## cubic dysprosia, substitutional chlorine on the oxygen site
HSE06 results
remark: further charges may be stable
luminescence band width at 300 K for capture of a hole by the defect with charge 0: 0.65 eV

## Bi3AsSe3 in P21/m, (001) surface, ending in Se over BiAs, from the bulk band edges
r2SCAN+rVV10 results
CBM depth below vacuum: 4.26 eV

## Sr2Cu(HSeO3)2(SeO3)2 in P-1, neutral Se vacancy, site 2i at 0.2 0.55 0.78, Se-rich
r²SCAN results
defect formation energy: 4.65 eV

## GeSiS4 in I-4, interstitial H, in the growth that favours it most
r2SCAN with HSE06 band edges results
remark: further charges may be stable
formation energy ΔEf with the Fermi level at the center of the bandgap: 1.29 eV

## inverse spinel Zn2SnO4 in Imma, F on O's site, site 8h at 0 0.02 0.23, in the growth that favours it most
r2SCAN with HSE06 band edges results
E_form at the VBM (q = +1): -2.22 eV
E_form at the VBM (q = 0): 0.57 eV

## AgZn2GaO4 (silver zinc gallium oxide) in I-42m, substitutional silicon on the gallium site, chemical potential limit: equilibrium with host decomposition phases
r2SCAN with HSE06 band edges results
remark: further charges may be stable
E_form at the VBM (q = +1): -1.09 eV
E_form at the VBM (q = 0): 0.52 eV

## Ti5Te4 (titanium telluride) in I4/m, (100) facet, Te-terminated, with Ti beneath
r²SCAN results
site-projected magnetic moment of the outermost Ti atoms: 1.31 Bohr magnetons

## monoclinic hafnia in P21/c, nitrogen interstitial defect next to a nitrogen interstitial defect
r²SCAN results
metastable (+5/+4) transition level above the valence band: -0.30 eV
metastable (+4/+3) transition level above the valence band: 0.63 eV
metastable (+3/+2) triple donor level above the valence band: -0.30 eV
metastable (+2/+1) double donor level above the valence band: 1.59 eV
metastable (+1/0) donor level above the valence band: 0.36 eV
metastable (-2/-3) triple acceptor level above the valence band: 3.41 eV

## iron diboride(110) surface in Pnma, B-terminated, with FeB beneath
r²SCAN results
surface relaxation Δz of the outer B atoms (relative to the slab center, outward positive): -1.13 angstrom

## Li3Zn2SbO6 in C2/m, lithium antisite on the zinc site, in the growth environment that most promotes this defect
r2SCAN with HSE06 band edges results
remark: further charges may be stable
formation energy ΔEf with the Fermi level at the center of the bandgap: -0.37 eV

## Ti2VO6 (titanium vanadium oxide) in P42/mnm, (110) facet, terminated by 3 O, with Ti4V2O6 beneath
r2SCAN+U results
surface energy: 0.72 J/m^2

## Ba2Mn2OSe2F2 in I4/mmm, (101) surface, ending in half a plane of Se over F, from the bulk band edges
r²SCAN results
ionization potential: 3.98 eV

## Sm-Co-In compound SmCo2In in Pmma, (100) facet, SmCoIn-terminated, with Co beneath
r²SCAN results
electron work function: 3.57 eV

## w-aluminum nitride, substitutional sulfur on the nitrogen site next to substitutional yttrium on the aluminum site
PBE0 results
remark: at or just beyond a band edge in HSE06
(0/-1) acceptor level above the valence band: 5.99 eV
(0/-1) acceptor level below the conduction band: 0.33 eV

## TaRhSn in F-43m, (331) surface, ending in Sn over Rh, from the bulk band edges
HSE06 results
ionization potential: 4.94 eV

## BaZn2Si2O7 in Cmcm, substitutional nickel on the zinc site
r2SCAN with HSE06 band edges results
PL band width W(300 K) for electron capture by the +1 state: 0.79 eV

## 3C-silicon carbide in F-43m, substitutional phosphorus on the carbon site
HSE06 results
remark: further charges may be stable
(+1/0) donor level below the conduction band: 0.04 eV
lab value: SiC (4H, P63mc): defect level below the conduction band = 54 meV, or 0.054 eV (for P, donor, shallower of two levels)

## Y2MoO3(SeO3)3 in P-1, molybdenum self-interstitial
r2SCAN with HSE06 band edges results
unpaired electron count at charge -2: 0.00
unpaired electron count at charge -3: 1

## Hf3Zr3GaSb2 (hafnium zirconium gallium antimonide) in P-62m, (11-20) facet, terminated by 2 Hf, with GaSb2 beneath and, on the other side, Hf-terminated, with 2 Zr beneath
r²SCAN results
γ_avg: 1.80 J/m^2
mean surface stress (fxx + fyy)/2 (tension positive): 1.0 N/m

## zincblende zinc sulphide, substitutional chlorine on the sulfur site next to substitutional chlorine on the sulfur site
r²SCAN results
metastable (+2/+1) double donor level above the valence band: 2.45 eV

## diamond-cubic germanium in Fd-3m, aluminum at a substitutional site next to a hydrogen interstitial defect
r²SCAN results
Eb (positive means attraction) for Al_Ge[-1] + H_i[+1] → (Al_Ge–H_i)[0]: 0.65 eV

## HfZrO4 in Pc, Al on Zr's site, an ordered alloy
HSE06 results
remark: the host may rearrange around Al_Zr(+1)
net spin moment at charge +1: 2 Bohr magnetons

## InAl2As3 (indium aluminum arsenide) in Cc, arsenic antisite on the indium site
r2SCAN+rVV10 with HSE06 band edges results
unpaired electron count at charge +2: 0.00
unpaired electron count at charge +1: 1
unpaired electron count at charge 0: 0.00
unpaired electron count at charge -1: 1
unpaired electron count at charge -2: 0.00

## GdRhSi (gadolinium rhodium silicide) in Pnma, (101) facet, Gd2Si-terminated, with Rh beneath
r²SCAN results
scalar surface stress ½ Tr f (positive if tensile): 1.6 N/m

## LiCa7Ge3H3 in Pnma, electron self-trapping
r²SCAN results
remark: no self-trapped carrier was found
E_trap: 0.00 eV

## Ca5Ga6O14 (calcium gallium oxide) in Cmc21, (010) facet, terminated by 2 O (out of CaO2), with O, a half layer of Ga, Ca (out of CaO2) and 2 O beneath, from the bulk band edges
HSE06 results
ionization potential: 7.31 eV

## Ag2BeGeS4 in I-4, sulfur antisite on the germanium site, in the growth environment that most promotes this defect
r2SCAN with HSE06 band edges results
E_form at the VBM (q = +2): 1.48 eV
E_form at the VBM (q = +1): 1.65 eV
E_form at the VBM (q = 0): 2.61 eV
E_form at the VBM (q = -1): 3.92 eV
E_form at the VBM (q = -2): 5.82 eV

## AgBi2InS5 (silver bismuth indium sulfide) in Cmc21, substitutional lead on the bismuth site, Wyckoff position 4a (0, 0.35, 0.28)
HSE06 results
(+1/-1) transition level above the valence band: 0.13 eV
(+1/-1) transition level below the conduction band: 1.73 eV

## SiAsTe3(10-17) surface in R-3, Te-terminated, with Te (out of SiTe), Si (out of SiTe), As, Te and Te beneath, from the bulk band edges
HSE06 results
ionization potential: 5.03 eV

## Ga7AlO12 in P-1, interstitial O, in the growth that favours it most
r2SCAN with HSE06 band edges results
remark: further charges may be stable
formation energy ΔEf with the Fermi level at the center of the bandgap: 3.41 eV

## thallium(III) fluoride(031) surface in Pnma, Tl-terminated, with 2 F beneath
r²SCAN results
calculated surface bandgap Eg: 1.68 eV

## Mg2CdSe3 in Cc, Mg on Cd's site, in the growth that favours it most
r2SCAN+rVV10 with HSE06 band edges results
formation energy ΔEf with the Fermi level at the center of the bandgap: 0.03 eV